First-principles data

Calculations on a Ga atom (bonded to 4 O; 3.19 Å from the defect) at interstitial H (charge -1; as a hydroxyl; nearest metals Ga at 2.4 Å, Ga at 2.4 Å, Ga at 2.5 Å, Ga at 3.0 Å and Ga at 3.2 Å) in amorphous Ga2O3 with r²SCAN (remark: not checked against measurements; a learned potential made the glass; metals trap two of the electrons; without the cell's charged background, about 0.2 eV higher per unit of positive charge; with the core hole its sign may differ) yield an initial-state gallium 1s core-electron binding energy minus its mean value in the film without defects of -0.16 eV and an initial-state ΔBE(Ga 1s) vs. the same atom without the defect of -0.23 eV.

With r²SCAN, we obtain for an interstitial Ge defect in the near-interface region of a HfO2/SiO2/Si0.75Ge0.25(001) stack with the Si0.75Ge0.25 strained to match Si (1.4 Å into the amorphous SiO2 from interface 4, the lower (001) face of Si0.75Ge0.25 against SiO2, bonded to 3 O at charge +2, bonded to 1 H + 1 O + 2 Si at charge 0) (remark: one site in one model; one charge is only metastable; its depth differs with its charge; the same calculation in HSE06 missed its lab check) a +2/+1 CTL relative to the Si0.75Ge0.25 VBM of -0.22 eV.

With rev-vdW-DF2, we obtain for the solid-to-gas transition 2 Dy(C5H5)2Cl → Dy2C20Cl2H20 (chain structure, space group P212121, 4 formula units per primitive cell) (remark: this method missed its lab check on differences between like compounds) a zero-point energy contribution to the sublimation enthalpy of -3.9 kJ mol⁻¹.

With r²SCAN on HSE06 geometries, we obtain for a La substitutional on Zr complexed with a La substitutional on Zr (La_Zr–La_Zr) in ZrSiO4 (#141) (-1 charge state, S = 1/2, symmetry close to Cs) a total spin-up minus spin-down population of the La atoms of 0.02 electrons, a total spin-up minus spin-down population of the O atoms of 1.01 electrons, a total spin-up minus spin-down population of the Si atoms of -0.02 electrons and a total spin-up minus spin-down population of the Zr atoms of -0.01 electrons.

With r²SCAN ΔSCF, we obtain for Al on Ga's site next to Cd on Ga's site in wurtzite GaN (P63mc) (charge -1, atom: Cd with 4 N at 2.18 to 2.19 Å, part of the defect) (remark: such values missed their lab check, which had only other elements) a Cd 3d XPS chemical shift vs. Cd on the Ga site (q = -1) of 0.03 eV, an initial-state contribution to the Cd 3d core-level shift relative to substitutional Cd on the Ga site in charge state -1 of 0.03 eV and a final-state contribution to the Cd 3d core-level shift relative to Cd on the Ga site in charge state -1 of 0.00 eV.

Calculations on a Ta substitutional on Ga (Ta_Ga) in luzonite-type AlGa3As4 (alloy with ordered site occupancies) with DD-RSH-CAM (remark: spin-orbit coupling matters here, and is left out; less sure for a partly filled d or f shell) yield a (+1/0) charge transition level above the VBM of 0.72 eV and a (+1/0) charge transition level below the CBM of 1.17 eV.

Calculations on a Zn atom (bonded to 4 O; 2.95 Å from the defect) at an O vacancy (charge +2; the missing O was bonded to 2 In and 2 Zn; nearest metals Zn at 2.3 Å, In at 2.3 Å, In at 2.4 Å, Zn at 2.9 Å and Zn at 3.2 Å) in amorphous In-Ga-Zn oxide (In:Ga:Zn = 1:1:2) with r²SCAN (remark: not checked against measurements; a learned potential made the glass; includes a lasting rearrangement of the glass; without the cell's charged background, about 0.2 eV higher per unit of positive charge; with the core hole its sign may differ) yield an initial-state zinc 1s core-electron binding energy minus its mean value in the film without defects of 0.34 eV and an initial-state ΔBE(Zn 1s) vs. the same atom without the defect of 0.36 eV.

With harmonic transition-state theory on r²SCAN+rVV10//rev-vdW-DF2, we obtain for the surface reaction SiH2(CH3)2_ads → SiH2CH3_ads + CH3_ads over W(110) (remark: the same calculation in rev-vdW-DF2 missed its lab check on barriers; it probably has a faster way to split) a log10 of the forward rate constant in s⁻¹ at 200 °C of 8.5, a log10 of the forward rate constant in s⁻¹ at 300 °C of 9.3, a log10 of the forward rate constant in s⁻¹ at 400 °C of 9.9, a log10 of the backward rate constant in site⁻¹ s⁻¹ at 300 °C and unit coverages of 2.6 and a log10 of the reaction probability per incident gas molecule at 300 °C of 0.0.

With r²SCAN ΔSCF on HSE06 geometries, we obtain for an In atom (bonded to 2 O at 2.15 to 2.21 Å and 2 As at 2.58 to 2.61 Å; 3.1 Å from the defect's centre; 0.6 Å into the In0.5Ga0.5As from the interface) at an O vacancy (charge +2; at the interface) in a stack of Al2O3 on cation-terminated In0.5Ga0.5As(001) (remark: atoms' shifts narrowly missed their lab check; one small model of the interface; the alloy is an ordered stand-in) a XPS binding-energy shift of In 3d from the same atom's defect-free value of 0.70 eV.

Calculations on peracetic acid-mediated oxidation of the Si–H bond of SiH(GeH3)(OH)-H (a molecular model of SiGe) in water (microsolvated by 3 additional waters, etchant at 1 mol L⁻¹, alternative to the lowest-energy path found, oxidation in a single step) with r²SCAN-D4/SMD//B3LYP-D4 (remark: this method missed its lab check) yield an overall free-energy barrier ΔG‡ (25 °C, largest climb from the reactants or any earlier minimum) of 66.6 kJ mol⁻¹.

With rev-vdW-DF2, we obtain for interstitial H in the subsurface of Al-terminated NiAl(100) (least strongly bound atom of the H adlayer (10.6 nm⁻², 7 per cell), lowest-energy site at a depth of 2.15 to 4.3 Å, other adatoms remaining on the surface) a maximum host-atom displacement induced by all H atoms in the cell of 0.20 Å and a total host strain energy E_strain from all H atoms in the cell of 0.44 eV.

With r²SCAN, we obtain for an O atom (bonded to 1 Ga and 3 Zn; 2.61 Å from the defect) at interstitial H (charge +1; as a hydroxyl; nearest metals Ga at 2.4 Å, Zn at 2.5 Å, Zn at 2.5 Å, Zn at 2.7 Å and Zn at 2.7 Å) in amorphous gallium-zinc oxide (1:2 Ga:Zn) (remark: such values missed their lab check; a learned potential made the glass; includes a lasting rearrangement of the glass) a ¹⁷O QCC (C_Q) of 2.43 MHz and an EFG asymmetry parameter η of 0.45.

Calculations on a Ca substitutional on Ga (Ca_Ga) in GaP with DD-RSH-CAM (remark: a charge may not be stable; this method missed its lab check) yield a (+1/0) charge transition level above the VBM of 0.27 eV, a (+1/0) charge transition level below the CBM of 2.04 eV, a (0/-1) charge transition level above the VBM of 0.49 eV and a (0/-1) charge transition level below the CBM of 1.82 eV.

Calculations on gaseous In(dmae) (name: (2-dimethylaminoethoxo)indium) with G0W0@ωB97X-D3(BJ)//ωB97X-D3(BJ) (remark: not checked against measurements) yield a binding energy of occupied level 14, counted from the highest, with levels of like energy grouped of 21.0 eV, a binding energy of occupied level 15, counted from the highest, with levels of like energy grouped of 23.2 eV, a binding energy of occupied level 16, counted from the highest, with levels of like energy grouped of 23.6 eV, a binding energy of occupied level 17, counted from the highest, with levels of like energy grouped of 23.8 eV, a binding energy of occupied level 18, counted from the highest, with levels of like energy grouped of 28.7 eV and a binding energy of occupied level 19, counted from the highest, with levels of like energy grouped of 29.4 eV.

With PBE0-D3(BJ) on r²SCAN+rVV10 geometries, we obtain for one H2O molecule in a-MgSiO3 (deepest energy well in a single cell, centered 1.61 Å from the closest atom of the undisturbed matrix, with a closest contact of 1.29 Å between H and O) (remark: not checked against measurements; a learned potential made the glass; bonds of the glass change; for the intact gas, which may also react with the glass) a dissolution energy (referenced to the free gas, negative if favorable) of -1.57 eV.

With HSE06 on r²SCAN geometries, we obtain for a Zn atom (bonded to 4 O; 3.40 Å from the defect) at an O vacancy holding one H (charge -1; as H on metal; the missing O was bonded to 3 In and 1 Ga; nearest metals In at 2.2 Å, In at 2.6 Å, Ga at 2.7 Å, In at 2.8 Å and In at 3.3 Å) in amorphous In-Ga-Zn-O (In:Ga:Zn = 5:1:6) (remark: such values missed their lab check; a learned potential made the glass; it may ionize in a larger cell; metals trap two of the electrons, and in HSE06 such forms are almost never as stable as charge +1) a ⁶⁷Zn NQCC (C_Q) of -23.8 MHz.

Calculations on polar orthorhombic Hf0.5Zr0.5O2 (space group Pca2_1) with 6.25% of the cations replaced by Ge and 6.25% by Ti (zero stress, single Hf14Zr14Ge2Ti2O64 SQS cell, homogeneous polarization switching with polar and spacer layers interchanged) with HSE06 on r²SCAN+rVV10 geometries (remark: another path to the same state is lower) yield a calculated band-gap energy (at the transition state) of 5.10 eV.

Calculations on CO2 adsorbed on Ir(111) precovered with 7.8 CO per nm² (1.03 nm² cell) with rev-vdW-DF2 (remark: this method missed its lab check on clean surfaces) yield an E_ads (negative if bound) of -0.16 eV and an adsorption energy penalty vs. the clean surface (positive = weaker binding) of 0.01 eV.

With rev-vdW-DF2, we obtain for the reaction HF* → F* + H* on Si-terminated tetragonal MoSi2(112) precovered with 16.9 F per nm² (lateral cell area: 1.24 nm²) (remark: the layer has a lower arrangement that the search missed; the barrier may be too high, as the path starts above the reactants' lowest state; the surface itself rearranges; the layer rearranges into a higher form than its reference, and a lower one may exist; may include a further rebuilding of the surface) a TS F···H distance (bond cleavage) of 1.15 Å, a ν_imag of the transition state (magnitude, slab frozen) of 821 1/cm, a transition-state net Bader charge of the adsorbate of -0.38 e and a ZPE(TS) − ZPE(reactant state) of -0.12 eV.

Calculations on transition state 2 for aqueous-phase rupture of the Ge–Si bond by H₂O in a Ge(SiH3)(OH)2-SiH3 cluster representing SiGe (4 further explicit waters, in pure water, associative path; at this point: Ge-Si breaks) with B3LYP-D4/C-PCM yield a Ge–Si distance to the leaving group of 3.594 Å and an imaginary frequency magnitude of 55 1/cm.

Calculations on Ag at the [1-210](20-21) STGB in hcp Ru (tilt axis [1-210], boundary plane (20-21)) (1 solute atom per 0.72 nm²) with r²SCAN (remark: only its sign was checked against measurements; the host has moments that may be an artifact) yield a change in Griffith work of interfacial separation per solute atom (Rice-Wang, negative if embrittling), solute at the energetically preferred site on either fracture surface of -1.20 eV and a change in work of separation per unit area (solute at its most stable site on either fracture surface) of -0.27 J/m2.

With r²SCAN with half a core hole, we obtain for an O atom (of a hydroxyl; neighbours Zn at 2.00 Å (which has 4 O), In at 2.21 Å (5 O), In at 2.27 Å (6 O); H at 0.971 Å; 0.97 Å from the defect) at interstitial H (charge +1; as a hydroxyl; nearest metals Zn at 2.2 Å, Ga at 2.5 Å, In at 2.6 Å, In at 2.9 Å and In at 2.9 Å) in amorphous In-Ga-Zn-O (In:Ga:Zn = 3:1:2) (remark: such values missed their lab check; a learned potential made the glass) a ΔE_onset (O K-edge XAS, relative to the same atom without the defect) of 2.40 eV and an E_centroid(with defect) − E_centroid(without defect) for the same atom's O K-edge absorption of 1.75 eV.

With r²SCAN+rVV10, we obtain for magnesium-doped ZnS, hexagonal BN-like polymorph with planarity enforced, 25% cation-site doping (0 GPa, Zn36Mg12S48 quasirandom supercell, single configuration) (remark: not checked against measurements) an energy difference from the wurtzite phase, E − E_wurtzite of 277.2 meV per formula unit.

Calculations on a W substitutional on Zn (W_Zn) in Zn3MgSe4 (#215) (alloy with ordered site occupancies) with r²SCAN (remark: this charge state isn't settled) yield a shortest W–Se bond length, q = -1 of 2.55 Å and a distance of the W atom from the lattice site, charge -1 of 0.42 Å.